DFT results

amorphous In-Ga-Zn-O (In:Ga:Zn = 1:3:2), Zn atom (bonded to 4 O; 3.41 Å from the defect) at interstitial H (charge +1; as a hydroxyl; nearest metals Ga at 2.5 Å, Ga at 2.5 Å, Ga at 3.3 Å, Zn at 3.4 Å and Ga at 3.5 Å) by r²SCAN (remark: not checked against measurements; a learned potential made the glass; without the cell's charged background, about 0.2 eV higher per unit of positive charge; with the core hole its sign may differ) => initial-state contribution to the Zn 1s binding energy shift from the average over Zn atoms in the defect-free film 0.02 eV, Zn 1s binding energy shift without final-state effects, relative to the same atom in the absence of the defect 0.25 eV
amorphous In-Zn oxide (In:Zn = 1:2), Zn atom (bonded to 4 O; 3.59 Å from the defect) at an O vacancy holding one H (charge +1; as H on metal; the missing O was bonded to 2 In and 2 Zn; nearest metals Zn at 1.9 Å, In at 2.0 Å, Zn at 2.3 Å, In at 2.4 Å and Zn at 3.3 Å) by r²SCAN (remark: not checked against measurements; a learned potential made the glass; without the cell's charged background, about 0.2 eV higher per unit of positive charge; with the core hole its sign may differ) => initial-state contribution to the Zn 1s binding energy shift from the average over Zn atoms in the defect-free film -0.19 eV, Zn 1s binding energy shift without final-state effects, relative to the same atom in the absence of the defect -0.09 eV
amorphous oxide of Ga and Zn in the atomic ratio 1:2, Zn atom (bonded to 4 O; to 3 O without the defect; 2.75 Å from the defect) at interstitial H (charge +1; as a hydroxyl; nearest metals Zn at 2.3 Å, Zn at 2.4 Å, Ga at 2.5 Å, Zn at 2.8 Å and Zn at 3.0 Å) by r²SCAN (remark: not checked against measurements; a learned potential made the glass; without the cell's charged background, about 0.2 eV higher per unit of positive charge; with the core hole its sign may differ) => initial-state contribution to the Zn 1s binding energy shift from the average over Zn atoms in the defect-free film 0.33 eV, Zn 1s binding energy shift without final-state effects, relative to the same atom in the absence of the defect -0.01 eV
amorphous Ga-Zn oxide (Ga:Zn = 1:5), Zn atom (bonded to 4 O; 3.42 Å from the defect) at an O vacancy holding two H (charge +2; as one H on metal and a hydroxyl; the missing O was bonded to 2 Ga and 1 Zn; nearest metals Ga at 1.7 Å, Zn at 2.0 Å, Ga at 2.9 Å, Zn at 3.0 Å and Ga at 3.3 Å) by r²SCAN (remark: not checked against measurements; a learned potential made the glass; without the cell's charged background, about 0.2 eV higher per unit of positive charge; with the core hole its sign may differ) => initial-state contribution to the Zn 1s binding energy shift from the average over Zn atoms in the defect-free film 0.17 eV, Zn 1s binding energy shift without final-state effects, relative to the same atom in the absence of the defect -0.01 eV
amorphous oxide of In and Zn in the atomic ratio 1:5, Zn atom (bonded to 5 O; to 4 O without the defect; 2.96 Å from the defect) at an O vacancy with one H 4.0 Å away (charge -1; as H on metal; the missing O was bonded to 4 Zn; the metals nearest to the vacant site are In at 1.9 Å, Zn at 2.0 Å, Zn at 2.0 Å, Zn at 2.0 Å and In at 3.2 Å) by r²SCAN (remark: not checked against measurements; a learned potential made the glass; it may ionize in a larger cell; metals trap two of the electrons, and in HSE06 such forms are almost never as stable as charge +1; without the cell's charged background, about 0.2 eV higher per unit of positive charge; with the core hole its sign may differ) => initial-state contribution to the Zn 1s binding energy shift from the average over Zn atoms in the defect-free film -0.12 eV, Zn 1s binding energy shift without final-state effects, relative to the same atom in the absence of the defect -0.24 eV
amorphous oxide of In and Zn in the atomic ratio 5:1, Zn atom (bonded to 4 O; 3.24 Å from the defect) at interstitial H (charge -1; as a hydroxyl; nearest metals In at 2.4 Å, In at 2.7 Å, In at 2.8 Å, In at 2.8 Å and Zn at 3.2 Å) by r²SCAN (remark: not checked against measurements; a learned potential made the glass; it may ionize in a larger cell; metals trap two of the electrons, and in HSE06 such forms are almost never as stable as charge +1; includes a lasting rearrangement of the glass; without the cell's charged background, about 0.2 eV higher per unit of positive charge; with the core hole its sign may differ) => initial-state contribution to the Zn 1s binding energy shift from the average over Zn atoms in the defect-free film 0.07 eV, Zn 1s binding energy shift without final-state effects, relative to the same atom in the absence of the defect 0.01 eV
amorphous In-Zn oxide (In:Zn = 1:3), Zn atom (bonded to 4 O; 3.46 Å from the defect) at interstitial H (charge -1; as H on metal; nearest metals Zn at 1.5 Å, Zn at 1.8 Å, Zn at 2.1 Å, Zn at 2.7 Å and Zn at 3.1 Å) by r²SCAN (remark: not checked against measurements; a learned potential made the glass; usually not the lowest form at this charge; without the cell's charged background, about 0.2 eV higher per unit of positive charge; with the core hole its sign may differ) => initial-state contribution to the Zn 1s binding energy shift from the average over Zn atoms in the defect-free film -0.13 eV, Zn 1s binding energy shift without final-state effects, relative to the same atom in the absence of the defect -0.04 eV
InGaZnO₄ (amorphous, low density, 4.75 g/cm³), Zn atom (bonded to 4 O; 3.41 Å from the defect) at an O vacancy holding two H (charge 0; as two H on metals; the missing O was bonded to 1 In and 3 Zn; nearest metals Zn at 1.8 Å, In at 1.9 Å, Zn at 2.0 Å, Zn at 3.2 Å and Zn at 3.2 Å) by r²SCAN (remark: not checked against measurements; a learned potential made the glass; includes a lasting rearrangement of the glass; with the core hole its sign may differ) => initial-state contribution to the Zn 1s binding energy shift from the average over Zn atoms in the defect-free film 0.32 eV, Zn 1s binding energy shift without final-state effects, relative to the same atom in the absence of the defect 0.11 eV
amorphous In-Ga-Zn-O (In:Ga:Zn = 1:1:4), Zn atom (with a share of the trapped electrons; neighbours O at 1.95, 2.00 and 2.15 Å; nearest metal In at 2.72 Å; 1.75 Å from the defect) at an O vacancy (charge 0; the missing O was bonded to 2 In and 2 Zn; nearest metals In at 1.5 Å, Zn at 1.8 Å, Zn at 2.2 Å, Ga at 3.0 Å and In at 3.1 Å) by r²SCAN (remark: not checked against measurements; a learned potential made the glass; with the core hole its sign may differ) => initial-state contribution to the Zn 1s binding energy shift from the average over Zn atoms in the defect-free film 0.89 eV, Zn 1s binding energy shift without final-state effects, relative to the same atom in the absence of the defect 0.93 eV
amorphous In-Ga-Zn-O (In:Ga:Zn = 2:1:2), Zn atom (bonded to 5 O; 3.24 Å from the defect) at an O vacancy (charge 0; the missing O was bonded to 2 In, 1 Ga and 1 Zn; nearest metals Zn at 1.5 Å, Ga at 1.6 Å, In at 2.7 Å, In at 2.7 Å and Zn at 3.2 Å) by r²SCAN (remark: not checked against measurements; a learned potential made the glass; with the core hole its sign may differ) => initial-state contribution to the Zn 1s binding energy shift from the average over Zn atoms in the defect-free film -0.36 eV, Zn 1s binding energy shift without final-state effects, relative to the same atom in the absence of the defect -0.07 eV
amorphous oxide of Ga and Zn in the atomic ratio 2:1, Zn atom (bonded to 4 O; 2.96 Å from the defect) at interstitial H (charge -1; as H on metal; nearest metals Ga at 1.6 Å, Ga at 2.7 Å, Zn at 2.8 Å, Zn at 3.0 Å and Ga at 3.0 Å) by r²SCAN (remark: not checked against measurements; a learned potential made the glass; usually not the lowest form at this charge; includes a lasting rearrangement of the glass; without the cell's charged background, about 0.2 eV higher per unit of positive charge; with the core hole its sign may differ) => initial-state contribution to the Zn 1s binding energy shift from the average over Zn atoms in the defect-free film -0.14 eV, Zn 1s binding energy shift without final-state effects, relative to the same atom in the absence of the defect -0.17 eV
amorphous In-Ga-Zn-O (In:Ga:Zn = 2:1:3), Zn atom (bonded to 5 O; to 4 O without the defect; 2.56 Å from the defect) at interstitial H (charge -1; as a hydroxyl; nearest metals Ga at 2.3 Å, Zn at 2.6 Å, Ga at 2.6 Å, In at 2.8 Å and In at 2.8 Å) by r²SCAN (remark: not checked against measurements; a learned potential made the glass; metals trap two of the electrons, and in HSE06 such forms are almost never as stable as charge +1; includes a lasting rearrangement of the glass; without the cell's charged background, about 0.2 eV higher per unit of positive charge; with the core hole its sign may differ) => initial-state contribution to the Zn 1s binding energy shift from the average over Zn atoms in the defect-free film -0.10 eV, Zn 1s binding energy shift without final-state effects, relative to the same atom in the absence of the defect 0.10 eV
amorphous In-Ga-Zn-O (In:Ga:Zn = 1:3:6), Zn atom (bonded to 4 O; 3.61 Å from the defect) at interstitial H (charge -1; as a hydroxyl; nearest metals Zn at 2.5 Å, Ga at 2.5 Å, Zn at 2.5 Å, Ga at 2.7 Å and Zn at 3.0 Å) by r²SCAN (remark: not checked against measurements; a learned potential made the glass; metals trap two of the electrons, and in HSE06 such forms are almost never as stable as charge +1; includes a lasting rearrangement of the glass; without the cell's charged background, about 0.2 eV higher per unit of positive charge; with the core hole its sign may differ) => initial-state contribution to the Zn 1s binding energy shift from the average over Zn atoms in the defect-free film -0.27 eV, Zn 1s binding energy shift without final-state effects, relative to the same atom in the absence of the defect 0.19 eV
amorphous In-Ga-Zn oxide (In:Ga:Zn = 1:4:1), Zn atom (bonded to 4 O; 3.94 Å from the defect) at interstitial H (charge -1; as H on metal; nearest metals Ga at 1.6 Å, Zn at 1.8 Å, Ga at 2.8 Å, Ga at 2.9 Å and In at 3.1 Å) by r²SCAN (remark: not checked against measurements; a learned potential made the glass; usually not the lowest form at this charge; includes a lasting rearrangement of the glass; without the cell's charged background, about 0.2 eV higher per unit of positive charge; with the core hole its sign may differ) => initial-state contribution to the Zn 1s binding energy shift from the average over Zn atoms in the defect-free film -0.14 eV, Zn 1s binding energy shift without final-state effects, relative to the same atom in the absence of the defect -0.13 eV
amorphous oxide of Ga and Zn in the atomic ratio 5:1, Zn atom (bonded to 4 O; 3.97 Å from the defect) at interstitial H (charge +1; as a hydroxyl; nearest metals Ga at 2.4 Å, Ga at 2.4 Å, Ga at 2.6 Å, Zn at 2.7 Å and Zn at 3.1 Å) by r²SCAN (remark: not checked against measurements; a learned potential made the glass; without the cell's charged background, about 0.2 eV higher per unit of positive charge; with the core hole its sign may differ) => initial-state contribution to the Zn 1s binding energy shift from the average over Zn atoms in the defect-free film -0.02 eV, Zn 1s binding energy shift without final-state effects, relative to the same atom in the absence of the defect -0.09 eV
amorphous oxide of Ga and Zn in the atomic ratio 1:1, Zn atom (bonded to 4 O; 3.90 Å from the defect) at an O vacancy (charge +2; the missing O was bonded to 2 Ga and 1 Zn; nearest metals Zn at 2.5 Å, Ga at 2.9 Å, Ga at 2.9 Å, Zn at 2.9 Å and Ga at 3.1 Å) by r²SCAN (remark: not checked against measurements; a learned potential made the glass; includes a lasting rearrangement of the glass; without the cell's charged background, about 0.2 eV higher per unit of positive charge; with the core hole its sign may differ) => initial-state contribution to the Zn 1s binding energy shift from the average over Zn atoms in the defect-free film 0.39 eV, Zn 1s binding energy shift without final-state effects, relative to the same atom in the absence of the defect -0.02 eV
amorphous In-Ga-Zn oxide (In:Ga:Zn = 4:1:1), Zn atom (bonded to 4 O; 3.98 Å from the defect) at an O vacancy (charge +2; the missing O was bonded to 2 In and 1 Ga; nearest metals Ga at 2.2 Å, In at 2.3 Å, In at 2.4 Å, Zn at 3.0 Å and In at 3.0 Å) by r²SCAN (remark: not checked against measurements; a learned potential made the glass; includes a lasting rearrangement of the glass; without the cell's charged background, about 0.2 eV higher per unit of positive charge; with the core hole its sign may differ) => initial-state contribution to the Zn 1s binding energy shift from the average over Zn atoms in the defect-free film -0.06 eV, Zn 1s binding energy shift without final-state effects, relative to the same atom in the absence of the defect -0.28 eV
amorphous In-Ga-Zn-O (In:Ga:Zn = 5:1:6), Zn atom (bonded to 4 O; 3.52 Å from the defect) at an O vacancy with one H 2.1 Å away (charge -1; as H on metal; the missing O was bonded to 2 In and 2 Zn; the metals nearest to the vacant site are In at 1.4 Å, Zn at 2.2 Å, Zn at 2.6 Å, Zn at 2.7 Å and In at 2.7 Å) by r²SCAN (remark: not checked against measurements; a learned potential made the glass; the structure isn't a minimum in HSE06; it may ionize in a larger cell; metals trap two of the electrons, and in HSE06 such forms are almost never as stable as charge +1; without the cell's charged background, about 0.2 eV higher per unit of positive charge; with the core hole its sign may differ) => initial-state contribution to the Zn 1s binding energy shift from the average over Zn atoms in the defect-free film -0.22 eV, Zn 1s binding energy shift without final-state effects, relative to the same atom in the absence of the defect -0.04 eV
amorphous In-Ga-Zn-O (In:Ga:Zn = 2:3:1), Zn atom (bonded to 4 O; 3.42 Å from the defect) at an O vacancy with one H 2.5 Å away (charge -1; as H on metal; the missing O was bonded to 2 Ga and 1 Zn; the metals nearest to the vacant site are Ga at 1.4 Å, Zn at 1.6 Å, Ga at 2.9 Å, Ga at 3.4 Å and Zn at 3.4 Å) by r²SCAN (remark: not checked against measurements; a learned potential made the glass; metals trap two of the electrons, and in HSE06 such forms are almost never as stable as charge +1; without the cell's charged background, about 0.2 eV higher per unit of positive charge; with the core hole its sign may differ) => initial-state contribution to the Zn 1s binding energy shift from the average over Zn atoms in the defect-free film 0.12 eV, Zn 1s binding energy shift without final-state effects, relative to the same atom in the absence of the defect 0.05 eV